When orthorhombic Co₆Pd₂FeNi (#38) is calculated with DFT-HSE06 (remark: doubtful: it includes the strain energy of another functional's geometry), the ΔE_mix vs. Cmcm Co₃PdNi and Cmcm Co₃PdFe is -0.434 meV/atom.